DFT results

| Compound | Symmetry | Method | Remark | ΘD (elastic) [K] |
|---|---|---|---|---|
| C8N4H24BrCl | P21 | MACE-MPA-0 (machine-learned potential) | - | 241.2 |
| Ca2LaCu | P4mm | DFT (PBEsol) | - | 212.0 |
| SrAgO2 | P4/mmm | DFT (PBEsol) | doubtful: it relaxed to a cell whose proportions differ from the given one's by over 8% | 386.1 |
| Hf3Co2Ge3 | Cmcm | SevenNet-0 (machine-learned potential) | - | 250.2 |
| Nb5W3 | Cmmm | DFT (r2SCAN) | - | 252.6 |
| SrMgO2 | P3121 | HSEsol | - | 441.2 |
| Ru3Pt2Ni | Cm | DFT (r2SCAN) | - | 383.0 |
| Ga5NPAs3 | Cm | DFT (PBEsol) | - | 375.9 |
| MgCd2ZnS4 | R3m | DFT (PBEsol) | - | 262.1 |
| CuAuAg3 | C2/c | MACE-MPA-0 (machine-learned potential) | - | 193.7 |
| TaPtZn2 | P4mm | DFT (PBEsol) | - | 314.5 |
| Ti3RhCo4Ir4 | P2/m | DFT (r2SCAN) | - | 404.0 |